First-principles data

| formula | space group | case | functional | remark | result |
|---|---|---|---|---|---|
| Cs₂PdI₂Br₄ | I4/mmm | - | r²SCAN+rVV10 | - | square root of the c-axis mean-square displacement (MSD) of Cs at 298 K 0.158 angstrom; Cs RMS displacement ⊥ c at 298 K 0.189 angstrom; square root of the c-axis mean-square displacement (MSD) of Pd at 298 K 0.129 angstrom; Pd RMS displacement ⊥ c at 298 K 0.127 angstrom; square root of the c-axis mean-square displacement (MSD) of I at 298 K 0.146 angstrom; I RMS displacement ⊥ c at 298 K 0.169 angstrom |
| BeCdGe₂As₄ | I4̄ | conduction electrons | HSE06+SOC | - | peak relaxation-time-normalized power factor at 300 K 8.0 ×10¹⁰ W/(m K² s); peak relaxation-time-normalized power factor at 600 K 29 ×10¹⁰ W/(m K² s); peak relaxation-time-normalized power factor at 900 K 54 ×10¹⁰ W/(m K² s) |
| Sr₂ZnP₂ | Cmc2₁ | - | DFT-r2SCAN | - | n (E ∥ a) 2.900; refractive index for polarisation parallel to the b-axis 2.823; index of refraction for c-polarized light 2.898 |
| BaW₂O₆ | C2/m | for T = 600 K | r²SCAN+U | - | cubic anharmonicity of the forces at classical thermal amplitudes as a percentage of the harmonic term 22; four-phonon scattering as a percentage of all scattering of heat-carrying phonons 14; 100 × κ_C/(κ_P + κ_C) 19 |
| YBiV₂O₈ | I4̄m2 | conduction electrons | r²SCAN+SOC | - | Seebeck coefficient (1e+18 cm⁻³ doping, 300 K) -693 μV/K; Seebeck coefficient (1e+19 cm⁻³ doping, 300 K) -495 μV/K; Seebeck coefficient (1e+20 cm⁻³ doping, 300 K) -298 μV/K; Seebeck coefficient (1e+21 cm⁻³ doping, 300 K) -117 μV/K |
| Cd2Os(CN)6 | P-31m | - | DFT-r2SCAN | - | per-axis rms displacement of Cd atoms from equilibrium at 0 K 0.042 angstrom; per-axis rms displacement of Os atoms from equilibrium at 0 K 0.032 angstrom; per-axis rms displacement of C atoms from equilibrium at 0 K 0.061 angstrom; per-axis rms displacement of N atoms from equilibrium at 0 K 0.071 angstrom |
| Sr₂Mg(BO₃)₂ | R3̄m | holes | r²SCAN+SOC | - | peak relaxation-time-normalized power factor at 300 K 6.5 ×10¹⁰ W/(m K² s); peak relaxation-time-normalized power factor at 600 K 17 ×10¹⁰ W/(m K² s); peak relaxation-time-normalized power factor at 900 K 29 ×10¹⁰ W/(m K² s) |
| 6R-TaS₂ | R3m | - | r²SCAN+rVV10 | - | percent expansion of the a axis for 1% volume expansion 0.12; Δc/c (%) per 1% ΔV/V 0.76 |
| HoGaO₃ | Pnma | for T = 600 K | DFT-r2SCAN | - | lattice thermal conductivity along the a axis within a single 100 nm grain 2.8 W/m-K; lattice thermal conductivity along the b axis within a single 100 nm grain 3.0 W/m-K; lattice thermal conductivity along the c axis within a single 100 nm grain 2.8 W/m-K |
| C₄H₆PtS₆ | P2₁/c | Pt 4f7/2 core-level photoemission | DFT-HSE06 | - | binding energy relative to the valence band maximum 71.39 eV |
| AgMg2InSe4 | I-42m | - | r²SCAN+rVV10 | - | isochoric specific heat capacity (298 K) 0.319 J/g·K |
| SrZn2As2 | P-3m1 | - | DFT-r2SCAN | - | energy above the convex hull 0.0 meV per atom; energy of cohesion 2.91 eV atom⁻¹; mass density 5.47 g/cm³ |
| LaY(AsO₄)₂ | I4̄ | for T = 600 K | DFT-r2SCAN | - | heat-carrier mean free path (median) 12 nm; median v_g of heat-carrying phonons 3.1 km s⁻¹; τ_median of heat-conducting phonons 3.2 ps |
| CuCrHfS₄ | Cm | for T = 300 K | DFT-r2SCAN | - | frequency at which the normalised accumulated lattice thermal conductivity for 100 nm crystallites reaches 50% 47 cm-1; frequency at which the normalised accumulated lattice thermal conductivity for 100 nm crystallites reaches 90% 145 cm-1 |
| BaGa₂Se₄ | Cccm | holes | HSE06+SOC | - | Seebeck coefficient (1e+18 cm⁻³ doping, 300 K) 506 μV/K; Seebeck coefficient (1e+19 cm⁻³ doping, 300 K) 315 μV/K; Seebeck coefficient (1e+20 cm⁻³ doping, 300 K) 163 μV/K; Seebeck coefficient (1e+21 cm⁻³ doping, 300 K) 58 μV/K |
| HgCd3Te4 | P-4m2 | holes | HSE06+SOC | - | peak relaxation-time-normalized power factor at 300 K 5.3 ×10¹⁰ W/(m K² s); peak relaxation-time-normalized power factor at 600 K 14 ×10¹⁰ W/(m K² s); peak relaxation-time-normalized power factor at 900 K 23 ×10¹⁰ W/(m K² s) |
| TiNF | Pmmn | for T = 300 K | r²SCAN+rVV10 | - | cubic anharmonicity of the forces at classical thermal amplitudes as a percentage of the harmonic term 14; four-phonon scattering as a percentage of all scattering of heat-carrying phonons 9; 100 × κ_C/(κ_P + κ_C) 4 |
| Ag2HgSiTeS3 | Cm | electrons | r²SCAN+SOC | The undoped crystal's own electrons and holes change the coefficient by 10 μV/K or more up to 10¹⁸ per cm³ at 600 K and up to 10¹⁹ at 900 K, and the second set's often at heavier doping and lower temperature too. Those values hang on the gap, and on giving electrons and holes the same relaxation time. r2SCAN usually makes a gap too narrow. HSE06 gives these bands a gap of 1.09 eV | Seebeck coefficient (1e+18 cm⁻³ doping, 300 K) -292 μV/K; Seebeck coefficient (1e+19 cm⁻³ doping, 300 K) -120 μV/K; Seebeck coefficient (1e+20 cm⁻³ doping, 300 K) -44 μV/K |
| Ca₂InRuO₆ | P2₁/c | - | DFT-r2SCAN | - | F_vib(50 K) 62 meV per atom; F_vib(100 K) 60 meV per atom; F_vib(200 K) 51 meV per atom; F_vib(298 K) 34 meV per atom; F_vib(600 K) -54 meV per atom; F_vib(1000 K) -228 meV per atom |
| CaPd4Si2 | P42/mnm | - | DFT-r2SCAN | - | electron-phonon resistivity at 300 K 22.0 μΩ·cm |
| SrCd₂Sb₂ | P3̄m1 | for T = 300 K | r²SCAN+rVV10 | - | lattice thermal conductivity along the a axis within a single 100 nm grain 1.9 W/m-K; lattice thermal conductivity along the b axis within a single 100 nm grain 1.9 W/m-K; lattice thermal conductivity along the c axis within a single 100 nm grain 1.1 W/m-K |
| Zn₂SnTe₄ | P4̄2m | - | r²SCAN+rVV10 | - | cell volume per atom 31.5 A^3/atom |
| Ba₂ZnO₂F₂ | I4/mmm | - | DFT-r2SCAN | has imaginary modes | lowest phonon frequency ω_min (imaginary shown as negative) -66 cm-1; maximum phonon frequency 604 cm-1; highest zone-centre LO frequency 543 cm-1 |
| ScCuSi | Pnma | holes | r²SCAN+SOC | The undoped crystal's own electrons and holes change the coefficient by 10 μV/K or more up to 10²¹ per cm³ at 300 K, up to 10²¹ at 600 K and up to 10²¹ at 900 K, and the second set's often at heavier doping and lower temperature too. Those values hang on the overlap, and on giving electrons and holes the same relaxation time. r2SCAN can close a real gap. HSE06 gives these bands no gap | Seebeck coefficient (1e+18 cm⁻³ doping, 600 K) 7 μV/K; Seebeck coefficient (1e+19 cm⁻³ doping, 600 K) 7 μV/K; Seebeck coefficient (1e+20 cm⁻³ doping, 600 K) 9 μV/K; Seebeck coefficient (1e+21 cm⁻³ doping, 600 K) 17 μV/K |
| InTaO₄ | Pnc2 | for T = 300 K | DFT-r2SCAN | - | phonon thermal conductivity 11 W/m-K; κ_L (isotopically pure) 11 W/m-K; lattice thermal conductivity at a grain size of 100 nm 6.3 W/m-K; phonon thermal diffusivity 4.1 mm²/s; constant-volume heat capacity 2.60 MJ/(m³ K); heat-capacity-weighted anharmonic linewidth-to-frequency ratio in percent 1.5 |
| PON | I212121 | holes | r²SCAN+SOC | - | Seebeck coefficient (1e+18 cm⁻³ doping, 600 K) 688 μV/K; Seebeck coefficient (1e+19 cm⁻³ doping, 600 K) 490 μV/K; Seebeck coefficient (1e+20 cm⁻³ doping, 600 K) 296 μV/K; Seebeck coefficient (1e+21 cm⁻³ doping, 600 K) 127 μV/K |
| ThNF | R3̄m | for T = 300 K | DFT-r2SCAN | - | heat-carrier mean free path (median) 37 nm; median v_g of heat-carrying phonons 2.5 km s⁻¹; τ_median of heat-conducting phonons 14 ps |
| CuAu-ordered CuInS₂ | - | conduction electrons | r²SCAN+SOC | The undoped crystal's own electrons and holes change the coefficient by 10 μV/K or more up to 10¹⁸ per cm³ at 600 K and up to 10¹⁹ at 900 K, and the second set's often at heavier doping and lower temperature too. Those values hang on the gap, and on giving electrons and holes the same relaxation time. r2SCAN usually makes a gap too narrow. HSE06 gives these bands a gap of 1.12 eV | peak τ-scaled power factor σS²/τ at 900 K under the constraint abs(S) ≥ 100 μV K⁻¹ 6.2 ×10¹⁰ W/(m K² s) |
| LaInO₃ | P6₃cm | - | DFT-r2SCAN | - | maximum phonon frequency 633 cm-1; highest zone-centre LO frequency 633 cm-1; ⟨ω_ph⟩ 287 cm-1; θ_D (from mean phonon frequency) 551 K; maximum phonon gap 0 cm-1; ZPVE 53.4 meV per atom |
| La₂Si₂O₇ | C2/m | holes | HSE06+SOC | - | Seebeck coefficient (1e+18 cm⁻³ doping, 900 K) 833 μV/K; Seebeck coefficient (1e+19 cm⁻³ doping, 900 K) 635 μV/K; Seebeck coefficient (1e+20 cm⁻³ doping, 900 K) 437 μV/K; Seebeck coefficient (1e+21 cm⁻³ doping, 900 K) 243 μV/K |
| K₃TaF₈ | P6₃mc | - | DFT-r2SCAN | - | average second-order on-site IFC of K atoms 45 N/m; average second-order on-site IFC of Ta atoms 728 N/m; average second-order on-site IFC of F atoms 132 N/m |
| ThCr2Si2-type LaPd₂As₂ | - | - | DFT-r2SCAN | - | pressure coefficient of the highest-frequency mode 5.5 cm-1/GPa; Grüneisen parameter γ_i of the highest-wavenumber mode 2.67; γ_min for phonon modes with ω ≥ 50 cm-1 2.13; B_0 111 GPa |